Relaxed structures from a DFT study of the reaction SiH3* → SiH2* + H* (further dissociation; following SiH3(NiPr2) → SiH3* + NiPr2*; the grafted Si is bonded to one O of the surface) on bare anatase TiO2(101)

They can include metastable forms and reference structures, such as a clean host or a free molecule. Learned potentials proposed many of the starting structures, and made any amorphous part.

A slab (C6H17NO96SiTi48), relaxed in r2SCAN+rVV10 with the first 36 atoms held:
169
Lattice="11.3252 0 0 0 10.2475 0 0 0 30" pbc="T T F"
O 3.773 1.525 6
O 7.548 1.525 6
O 11.323 1.525 6
O 1.885 6.649 6
O 5.661 6.649 6
O 9.436 6.649 6
O 1.886 3.627 6.66
O 5.661 3.627 6.66
O 9.436 3.627 6.66
O 3.773 8.751 6.66
O 7.548 8.751 6.66
O 11.323 8.751 6.66
Ti 3.774 3.12 6.878
Ti 7.549 3.12 6.878
Ti 11.324 3.12 6.878
Ti 1.886 8.243 6.878
Ti 5.661 8.243 6.878
Ti 9.436 8.243 6.878
Ti 3.773 0.345 7.408
Ti 7.548 0.345 7.408
Ti 11.323 0.345 7.408
O 3.773 5.083 7.402
O 7.548 5.083 7.402
O 11.323 5.083 7.402
Ti 1.885 5.469 7.408
Ti 5.66 5.469 7.408
Ti 9.435 5.469 7.408
O 1.886 10.207 7.402
O 5.661 10.207 7.402
O 9.436 10.207 7.402
O 3.773 2.171 8.378
O 7.549 2.171 8.378
O 11.324 2.171 8.378
O 1.886 7.295 8.378
O 5.661 7.295 8.378
O 9.436 7.295 8.378
O 7.549 10.168 9.449
O 1.886 5.035 9.464
O 5.66 5.036 9.459
O 9.436 5.039 9.453
O 3.774 10.168 9.458
O 11.324 10.168 9.451
Ti 3.773 1.667 10.321
Ti 7.552 1.672 10.32
Ti 11.321 1.673 10.319
Ti 1.889 6.772 10.301
Ti 5.658 6.786 10.303
Ti 9.437 6.798 10.321
O 1.885 2.071 10.375
O 5.662 2.071 10.373
O 9.436 2.073 10.373
O 0.003 7.191 10.372
O 3.773 7.192 10.374
O 7.545 7.191 10.37
O 1.888 8.69 10.938
O 5.659 8.689 10.935
O 9.436 8.689 10.931
O 3.773 3.562 10.954
O 7.549 3.564 10.957
O 11.323 3.564 10.958
Ti 1.887 3.924 11.048
Ti 5.659 3.932 11.023
Ti 9.436 3.959 10.998
Ti 0.008 9.069 10.988
Ti 3.77 9.071 11.004
Ti 7.544 9.071 10.986
O 0.008 0.618 11.845
O 7.542 0.614 11.842
O 1.893 5.735 11.846
O 5.656 5.737 11.841
O 9.436 5.742 11.842
O 3.77 0.625 11.855
O 7.552 8.666 12.949
O 11.317 8.671 12.947
O 1.898 3.53 13.008
O 5.645 3.532 12.992
O 9.439 3.549 12.971
O 3.779 8.68 12.962
Ti 3.771 0.219 13.815
Ti 7.554 0.206 13.8
Ti 11.319 0.21 13.795
Ti 1.89 5.301 13.753
Ti 5.659 5.332 13.754
Ti 9.438 5.335 13.818
O 0.002 5.712 13.839
O 7.549 5.717 13.842
O 1.885 0.606 13.902
O 5.659 0.604 13.892
O 9.438 0.588 13.871
O 3.772 5.702 13.873
O 7.555 2.086 14.42
O 1.89 7.217 14.39
O 5.657 7.213 14.417
O 9.438 7.208 14.432
O 3.775 2.076 14.541
O 11.315 2.079 14.456
Ti 9.436 2.495 14.496
Ti 0.016 7.593 14.464
Ti 3.766 7.601 14.486
Ti 7.542 7.603 14.473
Ti 5.674 2.451 14.586
Ti 1.873 2.426 14.669
O 5.7 4.298 15.345
O 0.02 9.357 15.332
O 3.761 9.373 15.345
O 7.535 9.362 15.334
O 1.842 4.294 15.37
O 9.447 4.261 15.368
O 9.399 2.031 16.428
O 0.038 7.109 16.402
O 7.544 7.117 16.419
O 3.738 7.157 16.427
O 5.778 2.114 16.523
O 1.806 2.104 16.567
Ti 1.901 3.875 17.228
Ti 5.664 3.912 17.218
O 3.775 4.364 17.19
Ti 11.311 8.98 17.326
O 9.426 9.331 17.312
Ti 9.447 3.832 17.415
Ti 3.741 8.968 17.354
Ti 7.573 8.953 17.363
O 5.663 9.382 17.372
O 0.024 4.194 17.483
O 7.54 4.203 17.464
O 1.877 9.37 17.461
Ti 9.427 1.049 17.907
Ti 0.014 6.199 17.926
Ti 3.767 6.208 17.949
Ti 7.55 6.191 17.935
O 7.578 0.535 18.137
O 11.273 0.557 18.058
Ti 5.664 0.906 18.084
O 5.67 5.717 18.124
O 9.443 5.676 18.135
O 3.768 0.526 18.162
O 1.887 5.721 18.167
Ti 1.891 0.9 18.407
O 9.456 2.64 18.815
O 5.187 2.859 18.827
O 3.814 7.829 18.789
O 7.573 7.795 18.791
O 11.254 7.806 18.763
O 2.422 2.856 18.899
Si 3.832 3.222 19.678
H 5.732 0.707 19.779
H 3.817 4.705 19.905
H 0.222 1.833 19.958
N 1.756 0.5 20.24
H 1.637 8.047 20.213
H 3.501 9.703 20.435
H 10.619 9.751 20.465
C 0.598 1.224 20.793
H 3.894 2.529 20.971
C 2.591 9.821 21.029
C 10.773 0.299 21.197
C 1.968 8.43 21.173
H 9.853 0.881 21.3
H 1.733 2.885 21.645
H 2.725 7.752 21.575
C 0.883 2.252 21.893
H 1.12 8.439 21.859
H 0.003 2.892 21.988
H 10.973 10.075 22.161
C 3.019 0.081 22.406
H 3.414 1.094 22.377
H 3.809 9.67 22.772
H 1.065 1.79 22.86
H 2.199 0.038 23.124

A slab (C6H17NO96SiTi48), relaxed in r2SCAN+rVV10 with the first 36 atoms held:
169
Lattice="11.3252 0 0 0 10.2475 0 0 0 30" pbc="T T F"
O 3.773 1.525 6
O 7.548 1.525 6
O 11.323 1.525 6
O 1.885 6.649 6
O 5.661 6.649 6
O 9.436 6.649 6
O 1.886 3.627 6.66
O 5.661 3.627 6.66
O 9.436 3.627 6.66
O 3.773 8.751 6.66
O 7.548 8.751 6.66
O 11.323 8.751 6.66
Ti 3.774 3.12 6.878
Ti 7.549 3.12 6.878
Ti 11.324 3.12 6.878
Ti 1.886 8.243 6.878
Ti 5.661 8.243 6.878
Ti 9.436 8.243 6.878
Ti 3.773 0.345 7.408
Ti 7.548 0.345 7.408
Ti 11.323 0.345 7.408
O 3.773 5.083 7.402
O 7.548 5.083 7.402
O 11.323 5.083 7.402
Ti 1.885 5.469 7.408
Ti 5.66 5.469 7.408
Ti 9.435 5.469 7.408
O 1.886 10.207 7.402
O 5.661 10.207 7.402
O 9.436 10.207 7.402
O 3.773 2.171 8.378
O 7.549 2.171 8.378
O 11.324 2.171 8.378
O 1.886 7.295 8.378
O 5.661 7.295 8.378
O 9.436 7.295 8.378
O 1.887 5.035 9.465
O 5.661 5.036 9.459
O 9.437 5.039 9.454
O 3.773 10.168 9.457
O 7.549 10.167 9.45
O 11.323 10.168 9.451
Ti 3.774 1.668 10.32
Ti 7.552 1.672 10.319
Ti 11.322 1.673 10.319
Ti 1.887 6.771 10.3
Ti 5.659 6.787 10.303
Ti 9.437 6.797 10.321
O 1.886 2.071 10.375
O 5.662 2.072 10.372
O 9.436 2.073 10.373
O 0.002 7.191 10.371
O 3.772 7.192 10.374
O 7.545 7.191 10.371
O 1.887 8.691 10.938
O 5.659 8.689 10.935
O 9.436 8.69 10.933
O 3.775 3.563 10.955
O 7.549 3.564 10.957
O 11.323 3.563 10.958
Ti 1.888 3.924 11.05
Ti 5.66 3.932 11.022
Ti 9.437 3.957 11
Ti 0.006 9.07 10.988
Ti 3.769 9.07 11.002
Ti 7.543 9.071 10.988
O 0.009 0.618 11.844
O 7.542 0.615 11.844
O 1.888 5.736 11.846
O 5.655 5.736 11.841
O 9.436 5.741 11.843
O 3.773 0.626 11.854
O 11.314 8.673 12.95
O 1.899 3.531 13.005
O 5.65 3.531 12.995
O 9.438 3.547 12.972
O 3.779 8.68 12.96
O 7.549 8.668 12.952
Ti 3.774 0.219 13.81
Ti 7.556 0.208 13.802
Ti 11.321 0.211 13.797
Ti 1.886 5.298 13.753
Ti 5.658 5.332 13.755
Ti 9.436 5.336 13.816
O 7.548 5.718 13.845
O 11.324 5.713 13.845
O 1.889 0.604 13.899
O 5.662 0.605 13.895
O 9.439 0.591 13.867
O 3.769 5.702 13.869
O 7.557 2.086 14.432
O 11.317 2.08 14.45
O 1.887 7.218 14.387
O 5.656 7.213 14.416
O 9.437 7.209 14.432
O 3.778 2.076 14.538
Ti 9.439 2.493 14.5
Ti 0.014 7.597 14.466
Ti 3.762 7.597 14.48
Ti 7.541 7.604 14.475
Ti 5.674 2.453 14.588
Ti 1.875 2.42 14.671
O 5.69 4.298 15.346
O 0.02 9.364 15.337
O 3.764 9.373 15.342
O 7.547 9.366 15.338
O 1.835 4.289 15.37
O 9.442 4.262 15.367
O 9.422 2.027 16.434
O 0.034 7.125 16.408
O 7.543 7.127 16.419
O 3.73 7.153 16.416
O 5.774 2.117 16.533
O 1.808 2.094 16.559
Ti 1.885 3.855 17.222
Ti 5.653 3.913 17.222
O 3.763 4.352 17.189
Ti 3.749 8.967 17.337
Ti 11.321 8.983 17.336
O 9.446 9.349 17.333
Ti 9.432 3.844 17.406
Ti 7.583 8.969 17.365
O 5.668 9.386 17.374
O 0.017 4.192 17.484
O 7.53 4.215 17.454
O 1.879 9.371 17.462
Ti 9.438 1.066 17.93
Ti 0.013 6.198 17.923
Ti 3.753 6.201 17.939
Ti 7.541 6.2 17.932
O 7.583 0.545 18.132
O 11.297 0.592 18.108
Ti 5.658 0.911 18.091
O 5.66 5.722 18.116
O 9.438 5.686 18.126
O 3.771 0.518 18.17
O 1.878 5.715 18.159
Ti 1.883 0.87 18.459
O 9.415 2.669 18.812
O 5.168 2.87 18.843
O 3.814 7.822 18.773
O 7.576 7.805 18.789
O 11.277 7.803 18.769
O 2.408 2.83 18.901
Si 3.805 3.261 19.668
H 5.743 0.715 19.785
H 3.78 4.752 19.838
H 3.435 9.475 20.177
N 1.714 0.389 20.284
H 0.089 2.689 20.253
H 9.938 0.666 20.358
H 1.499 7.942 20.444
H 10.74 9.333 20.552
C 2.678 9.699 20.923
C 10.613 0.075 20.985
H 3.84 2.661 21.007
C 0.625 0.803 21.202
C 0.42 2.314 21.223
C 2.008 8.38 21.301
H 1.335 2.833 21.509
H 2.775 7.683 21.646
H 3.989 0.922 21.853
H 10.965 2.559 21.948
H 10.099 10.22 21.943
C 3.418 0.038 22.126
H 1.286 8.51 22.112
H 0.965 0.518 22.2
H 4.125 9.535 22.485
H 2.754 0.285 22.957

A slab (C6H17NO96SiTi48), relaxed in r2SCAN+rVV10 with the first 36 atoms held:
169
Lattice="11.3252 0 0 0 10.2475 0 0 0 30" pbc="T T F"
O 3.773 1.525 6
O 7.548 1.525 6
O 11.323 1.525 6
O 1.886 6.649 6
O 5.661 6.649 6
O 9.436 6.649 6
O 1.886 3.627 6.66
O 5.661 3.627 6.66
O 9.436 3.627 6.66
O 3.773 8.751 6.66
O 7.548 8.751 6.66
O 11.323 8.751 6.66
Ti 3.774 3.12 6.878
Ti 7.549 3.12 6.878
Ti 11.324 3.12 6.878
Ti 1.886 8.243 6.878
Ti 5.661 8.243 6.878
Ti 9.436 8.243 6.878
Ti 3.773 0.345 7.408
Ti 7.548 0.345 7.408
Ti 11.323 0.345 7.408
O 3.773 5.083 7.402
O 7.548 5.083 7.402
O 11.324 5.083 7.402
Ti 1.885 5.469 7.408
Ti 5.66 5.469 7.408
Ti 9.435 5.469 7.408
O 1.886 10.207 7.402
O 5.661 10.207 7.402
O 9.436 10.207 7.402
O 3.774 2.171 8.378
O 7.549 2.171 8.378
O 11.324 2.171 8.378
O 1.886 7.295 8.378
O 5.661 7.295 8.378
O 9.436 7.295 8.378
O 5.659 5.041 9.446
O 7.551 10.164 9.447
O 1.883 5.037 9.465
O 9.438 5.041 9.454
O 3.772 10.165 9.456
O 11.324 10.164 9.464
Ti 11.321 1.64 10.313
Ti 3.765 1.669 10.319
Ti 7.558 1.674 10.318
Ti 1.883 6.776 10.303
Ti 5.661 6.811 10.303
Ti 9.445 6.795 10.321
O 1.884 2.069 10.374
O 5.66 2.07 10.363
O 9.436 2.07 10.373
O 0.004 7.19 10.382
O 3.773 7.192 10.373
O 7.548 7.192 10.368
O 3.771 3.563 10.944
O 7.548 3.563 10.947
O 1.889 8.688 10.946
O 5.661 8.689 10.935
O 9.438 8.688 10.944
O 11.323 3.567 10.952
Ti 1.874 3.924 11.04
Ti 5.658 3.935 10.97
Ti 9.446 3.952 10.998
Ti 3.763 9.073 11
Ti 7.554 9.074 10.985
Ti 0.007 9.062 11.059
O 7.545 0.61 11.838
O 5.664 5.738 11.835
O 9.443 5.741 11.845
O 0.009 0.626 11.853
O 3.763 0.62 11.851
O 1.89 5.736 11.85
O 5.638 3.533 12.948
O 1.886 3.532 13.009
O 9.442 3.547 12.967
O 3.78 8.669 12.963
O 7.549 8.659 12.953
O 11.323 8.677 12.984
Ti 5.669 5.371 13.736
Ti 3.756 0.207 13.811
Ti 7.569 0.202 13.799
Ti 11.317 0.162 13.811
Ti 1.882 5.306 13.753
Ti 9.453 5.332 13.812
O 1.883 0.601 13.898
O 5.657 0.586 13.861
O 9.438 0.592 13.856
O 0.006 5.702 13.886
O 3.779 5.703 13.871
O 7.552 5.715 13.853
O 7.548 2.082 14.392
Ti 5.666 2.449 14.439
O 1.892 7.212 14.412
O 5.664 7.204 14.426
O 9.439 7.206 14.433
O 3.776 2.069 14.506
O 11.315 2.087 14.471
Ti 9.448 2.486 14.495
Ti 3.754 7.594 14.486
Ti 7.566 7.608 14.48
Ti 1.861 2.422 14.648
Ti 0.015 7.563 14.641
O 5.714 4.25 15.32
O 3.744 9.368 15.349
O 7.573 9.366 15.34
O 1.883 4.289 15.377
O 9.448 4.254 15.363
O 0.001 9.4 15.369
O 5.752 2.023 16.447
O 9.35 2.019 16.423
O 3.747 7.14 16.426
O 7.56 7.129 16.436
O 0.007 7.182 16.467
O 1.825 2.095 16.56
Ti 1.886 3.856 17.218
Ti 5.665 3.938 17.174
O 3.808 4.31 17.217
O 5.673 9.412 17.265
Ti 9.46 3.853 17.392
O 7.536 4.187 17.429
Ti 7.561 8.938 17.384
Ti 11.293 8.905 17.364
Ti 3.767 8.966 17.353
O 9.395 9.336 17.418
O 0.041 4.212 17.468
O 1.896 9.365 17.491
Ti 5.677 0.982 17.88
Ti 9.44 1.068 17.922
Ti 3.776 6.195 17.944
Ti 7.575 6.176 17.941
O 11.263 0.624 17.982
O 5.681 5.663 18.108
O 9.418 5.676 18.143
O 3.833 0.485 18.221
O 7.497 0.558 18.231
O 1.944 5.703 18.192
Ti 0.052 6.1 18.332
Ti 1.856 0.86 18.368
O 5.255 2.719 18.83
O 9.45 2.673 18.797
O 3.898 7.812 18.783
O 7.497 7.782 18.805
O 2.452 2.797 18.89
O 11.311 7.86 18.854
Si 3.866 3.128 19.658
H 3.922 4.598 19.913
H 11.316 5.449 19.922
H 2.438 8.813 20.034
H 0.362 2.082 20.096
N 1.556 0.413 20.169
H 10.294 10.093 20.227
C 0.541 1.264 20.808
C 2.169 9.498 20.839
H 4.174 0.082 20.862
H 3.919 2.409 20.94
C 10.502 0.579 21.012
H 9.721 1.341 21.02
H 0.345 8.384 21.256
C 3.472 9.863 21.553
C 1.249 8.707 21.766
H 3.937 8.953 21.937
H 10.456 0.04 21.957
H 1.927 2.491 21.952
C 1.004 1.932 22.102
H 1.788 7.81 22.079
H 3.303 0.297 22.388
H 0.234 2.629 22.437
H 0.986 9.263 22.667
H 1.168 1.2 22.893
